First-principles data

the gas-phase reaction Pt(CO)3(PH3) → Pt(CO)3 + PH3 by PBE0-D3(BJ) (remark: not checked against measurements) → bond dissociation enthalpy at 298 K 68.4 kJ/mol, reaction entropy at 298 K and 1 bar 146 J/(mol K)
bare W(110), full inhibitor layer of diethyl sulfide (bound by Et2S → C2H5S* + C2H5*), 1.48 nm² cell, 2.7 molecules per nm² by r²SCAN+rVV10 → mean length of the S-W bonds to the surface 2.44 Å, mean Bader charge of a molecule's largest adsorbed fragment -0.69 e, change in the cell's dipole moment from the uninhibited surface (positive if its positive end points outward) 1.83 e Å
layered hexagonal (held flat) Al0.67Sc0.33N with La on 8.33% of the cation sites, clamped to the wurtzite phase's (0001) plane at -1% biaxial strain, one quasi-random Al28Sc16La4N48 cell by HSE06 on r²SCAN+rVV10 geometries (remark: not checked against measurements) → highest filled level relative to the wurtzite film's (aligned at the anions) 0.77 eV, lowest empty level relative to the wurtzite film's (aligned at the anions) -0.90 eV
gaseous RhI2, name: rhodium diiodide by PBE0-D3(BJ)//ωB97X-D3(BJ) (remark: not checked against measurements; probably a little low, as the bonds to iodine come out too short) → anion vertical detachment energy 3.41 eV
F on O's site in amorphous InGaZnO4, at an O site originally bonded to Ga at 1.92 Å, Zn at 2.00 Å, Ga at 2.11 Å, In at 2.25 Å by DD-PBE0 (remark: a learned potential made the glass; not checked against measurements; one site in one model) → transition level below conduction band (+1/-1) -0.35 eV
OH-terminated α-cristobalite SiO₂(101) bearing 4.9 single Si–OH groups per square nanometer, Ru atom (in C8H8O2Ru; bonded to 6 C, and to O of the surface) of the adsorbed product of the step Ru(chd)(CO)3 → Ru(chd)(CO)2* + CO (chd = 1,3-cyclohexadiene), coverage 0.61 per nm² by r²SCAN ΔSCF on r²SCAN+rVV10 geometries (remark: its lab check passed, but had no case like this; its calibration, in a metal, may not carry over; the product may have lower forms; less sure for a transition metal in a compound) → core-level Ru 3d5/2 binding energy (from the vacuum level of the adsorbate-free surface, calibrated to one measured line) 286.48 eV
Ba-doped m-Hf₀.₅Zr₀.₅O₂ (P21/c), 9.38 cat% Ba, with 4.69% compensating O vacancies, stress-free, one quasi-random Zr15Hf14Ba3O61 cell by r²SCAN+rVV10 (remark: not checked against measurements) → shortest edge of the pseudocubic cell 5.155 Å, middle edge of the pseudocubic cell 5.267 Å, longest edge of the pseudocubic cell 5.312 Å
reaction Ir(hfac)* + H* → Ir* + Hhfac* on Ir(211), Hhfac: hexafluoroacetylacetone (enol), hfac: hexafluoroacetylacetonate by optB88-vdW//rev-vdW-DF2 (remark: this method puts whole depositions too far uphill) → reaction energy (each species adsorbed separately) 0.38 eV
CH₃-covered Si-terminated HfSi(210) surface (cell axes b < c < a), 1.07 nm² cell by rev-vdW-DF2 → work function (10.3 per nm²) 4.37 eV, mean Bader charge per adsorbate (10.3 per nm²) -0.55 e, work function (11.2 per nm²) 4.38 eV, mean Bader charge per adsorbate (11.2 per nm²) -0.54 e
substitutional Cr on the Mo site next to S vacancy in freestanding 2H-MoS₂ monolayer by dielectric-dependent range-separated hybrid r²SCAN (remark: such values missed their lab check) → transition level above valence band (-1/-2) 2.94 eV, transition level below conduction band (-1/-2) -0.19 eV, transition level relative to the vacuum level (-1/-2) -3.72 eV
aqueous etch step in which H2O, aided by the H₂PO₄⁻ ion, breaks the Si-O bond of the SiO₂ model cluster Si(OSiH₃)₂(OH)-OSiH₃, 3 further explicit waters, etchant at 1 mol/L, associative path by ωB97M-V/C-PCM//B3LYP-D4 (remark: this method missed its lab check; in ωB97M-V/SMD it lies below a neighboring minimum, so is no barrier from that side) → Gibbs energy of the third transition state relative to the separated reactants (H transfer, 25 °C) 50.4 kJ/mol, Gibbs energy of the fourth transition state relative to the separated reactants (Si-O breaks, 25 °C) 52.2 kJ/mol
gas-phase dissociative ionization e⁻ + Si2H5(NiPr2) → SiH3SiH2NCH(CH3)2⁺ (rearranged) + iPr + 2 e⁻, parent molecule: (diisopropylamino)disilane by PBE0-D3(BJ)//ωB97X-D3(BJ) (remark: not checked against measurements) → thermochemical threshold energy at 0 K 7.89 eV
(10-10)-oriented hexagonal NbSi₂ surface [P6₄22, No. 181], outer planes as cut: Nb/Si2/Si/Nb2 at depths of 0.0/0.7/1.3/2.1 Å by RPBE//rev-vdW-DF2 (remark: not checked against measurements) → surface energy (at mid-range chemical potentials) 2.28 J/m2
wurtzite GaN with Sc on 16.7% of the cation sites, (0001) film at -1% biaxial strain, one quasi-random Ga40Sc8N48 cell by DFT (PBEsol) (remark: not checked against measurements) → electromechanical coupling kt² 2.5 %
antiparallel bilayer of GaS on H-MoTe2 in AbA CbbC stacking, sites lettered from the bottom, anions in capitals, strained to a common lattice by optB86b-vdW (remark: not checked against measurements) → computed band gap 1.06 eV
hydroxylated α-Al2O3(1-102), with 4.1 terminal OH and 4.1 bridging OH per nm², reaction O-H* + SiMe3(NMe2) → O-SiMe3* + HNMe2 (first ligand exchange), 1.22 nm² cell by RPBE//r²SCAN+rVV10 (remark: not checked against measurements; other bonds change too) → adsorption energy before reaction (negative if bound) 0.14 eV, reaction energy (from the separated reactants to the separated products) -0.43 eV, reaction energy (from the separated reactants to the adsorbed products, before desorption) -0.06 eV, desorption energy of the gaseous product -0.38 eV
amorphous Ta2O5, reaction Ta-O + H2O → Ta-OH + H-O of one molecule with one Ta-O bond, at one 1.81 Å bond picked as typical, with the attacked Ta bonded to 5 O, and the leaving O to 2 Ta at an angle of 141° to the bond, in the product by r²SCAN+rVV10 (remark: a learned potential made the glass; the attacked bond doesn't fully break) → Bader charge of the attacked Ta 2.99 e, Bader charge of the leaving O -1.25 e, Bader charge of the molecule's O -1.24 e, Bader charge of the transferred H 0.65 e
gaseous ZrF4(NH3), name: amminetetrafluorozirconium by ωB97X-D3(BJ) → Hirshfeld charge on the Zr atom 0.90 e, Hirshfeld charge on each F atom -0.29 e, Hirshfeld charge on the ammine ligand 0.26 e
the gas-phase reaction Sc(OiPr)3 → Sc(OiPr)2 + OiPr by PBE0-D3(BJ) (remark: not checked against measurements) → bond dissociation enthalpy at 298 K 457.6 kJ/mol, reaction entropy at 298 K and 1 bar 163 J/(mol K)
amorphous In-Ga-Zn-O (In:Ga:Zn = 2:1:2), In atom (bonded to 6 O; 3.54 Å from the defect) at an O vacancy holding two H (charge 0; as two H on metals; the missing O was bonded to 2 In, 1 Ga and 1 Zn; nearest metals Zn at 1.9 Å, In at 2.2 Å, Ga at 2.3 Å, In at 2.6 Å and Zn at 3.1 Å) by LAK on r²SCAN geometries (remark: such values missed their lab check, which had only other elements; a learned potential made the glass; includes a lasting rearrangement of the glass) → quadrupole coupling C_Q of ¹¹⁵In 111 MHz
AlN [P63mc], recoiling Al atom, wurtzite structure, bonded to 4 N, 192-atom cell at 0 K, kicked about 3° off [11-20], 33° from pointing at a bonded neighbour, on a line that passes 0.2 Å from the Al atom 3.1 Å ahead by r²SCAN molecular dynamics (remark: not checked against measurements) → energy stored in the relaxed damage (after a recoil of 61.6 eV) 9.56 eV
the gas-phase dissociation Ni(CO)(PMe3) → Ni(CO) + PMe3 by ωB97M-V//ωB97X-D3(BJ) (remark: not checked against measurements) → bond dissociation energy at 0 K 1.81 eV
amorphous In-Ga-Zn-O (In:Ga:Zn = 3:1:2), In atom (bonded to 5 O; 2.79 Å from the defect) at interstitial H (charge -1; as H on metal; nearest metals In at 1.7 Å, Zn at 2.4 Å, Zn at 2.4 Å, Zn at 2.5 Å and In at 2.8 Å) by r2SCAN meta-GGA (remark: not checked against measurements; a learned potential made the glass; usually not the lowest form at this charge; without the cell's charged background, about 0.2 eV higher per unit of positive charge; with the core hole its sign may differ) → initial-state In 1s binding-energy shift (relative to its element's mean in the defect-free film) 0.13 eV, initial-state In 1s binding-energy shift (relative to the same atom without the defect) -0.09 eV
polar Pca2₁ phase of Hf₀.₅Zr₀.₅O₂ with 3.12 cat.% Ba and compensating vacancies on 1.56% of O sites, (001) film at -1% biaxial strain, one quasi-random Zr16Hf15BaO63 cell, single domain, axis 1 the long one and 3 along the polarization as counted from fluorite by r²SCAN+rVV10 (remark: not checked against measurements) → piezoelectric constant d33,f of a clamped film (along its normal) -3.34 pm/V